Calculated properties

Formula & Case & Functional & Remark & Result \\
\hline
BH3 adsorbate on a clean NiSi(010) substrate, space group Pnma (No. 62, standard setting), b shortest & molecular adsorbate, areal density 0.89 nm⁻² & vdW-DF2 & the thin slab distorts; the surface is metastable, as it has a lower form & shortest bond from adsorbate B to surface Si 2.10 Å \\
Si(100)-(2×1) slab with one H per dimer atom, after 3.4 HCl molecules per nm² are adsorbed & removal of one surface atom as SiCl2(g), 1.18 nm² supercell & HSE06//r2SCAN+rVV10 & not checked against measurements; a rebuilt layer, which a real surface needn't reach; an upper bound & removal energy (at the easiest site found, with any ligands taken from the surface) 1.67 eV \\